Computed values

With DD-PBE0 on HSE06 geometries, we obtain for the N-Si pair (N_O–Si_Zr) in monoclinic zirconium dioxide (charge +2, spin 1/2, on the O site with 3 Zr at a mean 2.09 Å, about C1 symmetry, nucleus: O with 1 Si at 1.71 Å and 2 Zr at 2.16 to 2.21 Å, 2.38 Å from the atom with the most spin) an isotropic ¹⁷O hyperfine coupling a of -23.1 MHz, an axial ¹⁷O hyperfine coupling b (A∥ = a + 2b) of -6.86 MHz, a quadrupole coupling eQVzz/h of ¹⁷O of -3.70 MHz and a net spin on the atom (in its Voronoi cell) of 0.040 electrons.
Calculations on a Zn atom (neighbours O at 1.87, 1.95 and 2.16 Å; H at 1.60 Å; nearest metal Zn at 2.61 Å; 1.6 Å from the defect) at an O vacancy holding two H (charge 0; as two H on metals; the missing O was bonded to 1 In and 2 Zn; nearest metals Zn at 2.0 Å, In at 2.1 Å, Zn at 2.3 Å, In at 3.4 Å and In at 3.4 Å) in amorphous In-Zn oxide (In:Zn = 2:1) with LAK ΔSCF on r2SCAN geometries (remark: not checked against measurements; a learned potential made the glass) yield a core-level Zn 2p binding-energy shift (relative to its element's mean in the defect-free film) of 0.28 eV.
Calculations on the band of the C-B stretch of BH2 bonded to C and Si (mixed with the Si-C stretch of C bonded to B and three Si; one mode per cell) at the reacting site after the step BH3(g) → BH2* + H* (at the two atoms of one dimer (bare Si and bare C)) on clean 2×1-reconstructed Si(001) surface (A_cell = 2.4 nm²) with rev-vdW-DF2 (remark: the product may have lower forms) yield a harmonic wavenumber of 1015 cm-1.
Calculations on one impact of a neutral 50 eV Ar atom on α-cristobalite SiO2(101) with 4.9 single silanols per nm² (straight down the normal, aimed 0.60 Å off the H atom sitting 0.1 Å above the top and 1.31 Å off the O atom sitting 0.3 Å below the top, slab at 0 K) with r2SCAN molecular dynamics (remark: the total energy wasn't well conserved; the slab is thin for this impact; one trajectory, not a mean) yield a kinetic energy of the atoms that stay (at the run's end, after 273 fs) of 10.03 eV, a gain in potential energy (at the run's end, after 273 fs) of 16.61 eV and an energy carried off by the damping that stands for the surrounding solid (at the run's end, after 273 fs) of 24.44 eV.
With DFT-LDA, we obtain for polar orthorhombic (Pca21) ZrO2 with C on 1.56% of the anion sites and compensating vacancies on 1.56% of the O sites (stress-free, Zr32CO62 cell, single domain, axis 1 the long one and 3 along the polarization as counted from fluorite) (remark: not checked against measurements) an elastic constant C44 of 77 GPa, an elastic constant C55 of 80 GPa and an elastic constant C66 of 111 GPa.
Calculations on randomly placed Pd atoms on Rh sites in Rh (Fm-3m) (25.0 per 100 lattice sites) with GGA-PBEsol yield a shortest distance from Pd to the nearest Pd of 2.67 Å, a shortest distance from Pd to the nearest Rh of 2.63 Å and a shortest distance from Rh to the nearest Rh of 2.61 Å.
Calculations on aqueous Al-N scission with the HF/H3O⁺ pair as the etchant (Al(OH)2(H2O)-NHAl(OH)2(H2O) cluster for AlN) (3 extra explicit H2O, [preassociated etchant] = 1 M, via initial coordination of the entering group to the metal) with PBE0-D3(BJ)/SMD//B3LYP-D4 (remark: this method missed its lab check; includes the metal's uptake of water; the metal may hold too few waters; forms with a further bridge, which can be much lower, were left out) yield a Gibbs energy of the first transition state relative to the separated reactants (Al-F forms, 25 °C) of -34.4 kJ/mol and a Gibbs energy of the product complex relative to the separated reactants (25 °C) of -135.4 kJ/mol.
Calculations on P substituting for Mo at the coincidence interface of tetragonal MoSi2(110) with Ti(0001) (most open Mo site, substitutional, solute density 1 per 0.71 nm², matching ratio 4:9 surface cells, θ = 0.1°, Ti strain of 2.8% and 2.5%) with r2SCAN meta-GGA (remark: not checked against measurements; an idealized interface, with no sites tried inside the Ti) yield a segregation energy from a substitutional site in bulk MoSi2 (negative if bound) of -5.23 eV.
With harmonic transition-state theory on optB88-vdW//rev-vdW-DF2, we obtain for the reaction Ru(dmpd)2* + H* → Ru(dmpd)* + Hdmpd* on Ru(10-11) (Hdmpd: 2,4-dimethyl-1,3-pentadiene, dmpd: 2,4-dimethylpentadienyl) (remark: the same calculation in rev-vdW-DF2 missed its lab check on barriers; the path may rise further; a lower path, on which other bonds change too, may exist; only an estimate, as no saddle converged) a log10 of the forward rate constant in s⁻¹ (200 °C, per site at unit coverages) of 9.1, a log10 of the forward rate constant in s⁻¹ (300 °C, per site at unit coverages) of 9.7, a log10 of the forward rate constant in s⁻¹ (400 °C, per site at unit coverages) of 10.1 and a log10 of the backward rate constant in s⁻¹ (300 °C, per site at unit coverages) of -18.0.
Calculations on the etch step *Ti + *OH + HCl(g) → *Ti-Cl + H2O(g) (HCl turning OH into H2O) on hydroxylated anatase TiO2(001), with 4.7 terminal OH per nm² (1.28 nm² cell) with r2SCAN+rVV10 (remark: not checked against measurements) yield an adsorption energy before reaction (negative if bound) of -0.53 eV, a reaction energy (from the separated reactants to the separated products) of 1.08 eV and a reaction energy (from the separated reactants to the adsorbed products, before desorption) of -0.56 eV.
With HSE06 hybrid DFT, we obtain for a Ge DB backed by three Ge atoms near the Ge(001)/SiO2 interface (1.0 Å deep in Ge, measured from interface 2) (remark: one site in one model) a net spin moment (charge state +1) of 0.00 μB, a length of the Ge atom's shortest bond, to Ge (charge state +1) of 2.407 Å and an intrinsic atomic orbital (IAO) charge of the Ge atom (charge state +1) of 0.25 e.
With HSE06 ΔSCF on r2SCAN geometries, we obtain for an In atom (neighbours O at 2.11, 2.13, 2.15, 2.19, 2.20 and 2.20 Å; nearest metal In at 3.18 Å; 2.55 Å from the defect) at interstitial H (charge +1; as a hydroxyl; nearest metals In at 2.5 Å, In at 2.6 Å, In at 2.6 Å, In at 3.0 Å and In at 3.4 Å) in glassy In2O3 (remark: not checked against measurements; a learned potential made the glass; without the cell's charged background, about 0.2 eV higher per unit of positive charge) a core-level In 3d binding-energy shift (relative to its element's mean in the defect-free film) of 0.19 eV.
With HSE06 hybrid DFT, we obtain for the Ge-H pair (Ge_Si–H_i) in β-silicon nitride (net spin moment: 0 μB for charge +1, 1 μB for charge 0) (remark: it has rearranged away from the named sites; one charge is never the lowest (negative U); one vibration describes it poorly; from an extrapolated curve; such barriers missed their lab check, and real ones can be far lower) a classical capture barrier from the configuration-coordinate curves (electron capture at charge +1) of 0.64 eV, a Marcus capture barrier (electron capture at charge +1) of 0.11 eV and a Marcus capture barrier (hole capture at charge 0) of 0.02 eV.
Calculations on the reaction HfCp2(NH)Cl* → Hf(HCl)Cp2N* on Hf/N-terminated HfN(100) with optB88-vdW//rev-vdW-DF2 (remark: the same calculation in rev-vdW-DF2 missed its lab check; the barrier may be far too high, as the path may not begin at the reactant's lowest pose; the path's real top is probably higher; probably too high; only an estimate, as no saddle converged; a reactant or product has no intact minimum) yield an activation barrier from the adsorbed reactant of 3.78 eV.
With B3LYP-D4/C-PCM, we obtain for the NH3-promoted aqueous-phase hydrolysis of the Si-Ge linkage in the SiH(GeH3)(OH)-GeH3 cluster representing SiGe (3 added explicit waters, c(etchant) = 1 mol/L, along the associative path) (remark: this method missed its lab check; ωB97M-V's barriers for Ge and SiGe are far above those from measured etch rates) a Gibbs energy rise at 25 °C (between the two points that set ωB97M-V's barrier) of 61.1 kJ/mol.
Calculations on Pd on Si's site in zinc-blende SiGe (F-43m) (an ordered alloy, charge -1, spin 1/2, about C1 symmetry, nucleus: Ge with 3 Si at 2.38 to 2.41 Å and 1 Pd at 2.42 Å, 2.42 Å from the atom with the most spin) with DD-PBE0 on HSE06 geometries (remark: not the lowest state that a search found; the ground state is unsure; sensitive to the k-mesh) yield a net spin on the atom (in its Voronoi cell) of 0.181 electrons.
Calculations on aqueous [WO(C2O4)3]²⁻ (pentagonal bipyramidal, singlet, ligand bound by 6 carboxyl O; ligand, in any protonation state: oxalate) with B3LYP-D4/C-PCM with no outer waters yield a zero-point energy of 220.5 kJ/mol and a coordination number of W of 7.
Calculations on the reaction Si2Cl6* → 2 SiCl3* on Si-terminated CoSi2(111) precovered with 3.4 acac per nm² (1.49 nm² cell, acac: acetylacetonate) with harmonic transition-state theory on rev-vdW-DF2 (remark: this method missed its lab check on clean surfaces' barriers; the layer has a lower arrangement that the search missed; counts from the reactant's rearranged layer; the top may be too high, as its layer is in a higher form than the reactant's; the barrier may be too low, as DFT didn't follow the whole path; may be too fast, as any rise to the separated fragments isn't counted) yield a log10 of the reaction probability per collision from the gas (300 °C, if the layer doesn't block it) of -11.7.
With HSE06 hybrid DFT, we obtain for a substitutional Au impurity (Au_Ge) in germanium-I (lattice parameters fixed at measured values, defect charge -2, total spin 1/2, approximate point group Cs) (remark: sensitive to the k-mesh) a net spin on all the Au atoms of 0.17 electrons and a net spin on all the Ge atoms of 0.82 electrons.
With optB88-vdW//rev-vdW-DF2, we obtain for the reaction Ir(EtCp)(cod)* → Ir(cyclo[CCH2CH2CHCHCH2CH2CH])(EtCp)* + H* on Ir(211) precovered with 7.7 O per nm² (1.82 nm² cell, cod: 1,5-cyclooctadiene) (remark: the same calculation in rev-vdW-DF2 missed its lab check on clean surfaces' barriers; the barrier may be too high, as the path starts above the reactants' lowest state; any barrier to entering the layer is left out) an energy of the transition state relative to the gas-phase reactant of -0.35 eV.
Calculations on interstitially incorporated Pd in amorphous Ru50Ti50 (starting positions at the largest voids, after relaxation, mean over sites) with PBEsol on r2SCAN geometries (remark: the same calculation in r2SCAN missed its lab check; a learned potential made the glass; single hops understate the barrier to diffusion) yield a barrier of the easiest single hop of 1.29 eV.
Calculations on an S atom (bonded to 4 W of the surface) of reacted SF4 (split into S (on W) and 4 × F (on W)) on clean W(110) surface (θ = 0.88 nm⁻²) with r2SCAN ΔSCF on r2SCAN+rVV10 geometries (remark: not checked against measurements; other products may be lower) yield a core-level S 2p3/2 binding-energy shift (relative to S bonded to 4 F in gaseous SF4, after adding the adsorbate-free surface's work function) of -10.59 eV, an initial-state part of the S 2p3/2 shift (relative to S bonded to 4 F in gaseous SF4, after adding the adsorbate-free surface's work function) of -6.00 eV and a final-state (screening) part of the S 2p3/2 shift (relative to S bonded to 4 F in gaseous SF4, after adding the adsorbate-free surface's work function) of -4.59 eV.
With HSE06 on r2SCAN geometries, we obtain for an O atom (bonded to 3 In; to 4 In without the defect; 2.60 Å from the defect) at an O vacancy (charge +2; the missing O was bonded to 4 In; nearest metals In at 2.4 Å, In at 2.4 Å, In at 2.6 Å, In at 2.7 Å and In at 3.6 Å) in amorphous In-Zn oxide (In:Zn = 5:1) (remark: such values missed their lab check; a learned potential made the glass) a quadrupole coupling C_Q of ¹⁷O of 5.42 MHz.
Calculations on the gas-phase formation of NbH2Cl3 and HCl from NbHCl4 and H2 by protonolysis with transition-state theory with Eckart tunneling on CCSD(T)//ωB97X-D3(BJ) (remark: the same calculation in ωB97M-V missed its lab check on rates; its basis overbinds saddles with such heavy atoms, so the barrier is probably too low) yield a log10 of the rate constant in cm³ molecule⁻¹ s⁻¹ (100 °C, high-pressure limit) of -29.5, a log10 of the rate constant in cm³ molecule⁻¹ s⁻¹ (200 °C, high-pressure limit) of -25.8, a log10 of the rate constant in cm³ molecule⁻¹ s⁻¹ (300 °C, high-pressure limit) of -23.3 and a log10 of the rate constant in cm³ molecule⁻¹ s⁻¹ (400 °C, high-pressure limit) of -21.6.